Calculated properties

With PBEsol on HSE06 geometries, we obtain for the B_Ga-Ga_i associate in gallium nitride (GaN) (0 charge state, S = 1/2, symmetry close to Cs) a sum of B atomic spin populations of 0.20 electrons, a sum of Ga atomic spin populations of 0.28 electrons and a sum of N atomic spin populations of 0.51 electrons.
Calculations on the O_N-V_B associate in hexagonal boron nitride (defect charge 0, spin quantum number S = 1, quasi-C2v symmetry, lattice fixed at experiment) with r2SCAN on HSE06 geometries yield a sum of B atomic spin populations of 0.02 electrons, a sum of N atomic spin populations of 1.93 electrons and a sum of O atomic spin populations of 0.05 electrons.
With DD-PBE0 on HSE06 geometries, we obtain for B on Mg's site next to Na on Mg's site in MgO in Fm-3m (charge -1, spin 1/2, about Cs symmetry) a sum of B atomic spin populations of 0.66 electrons, a sum of Mg atomic spin populations of 0.05 electrons, a sum of Na atomic spin populations of 0.00 electrons and a sum of O atomic spin populations of 0.28 electrons.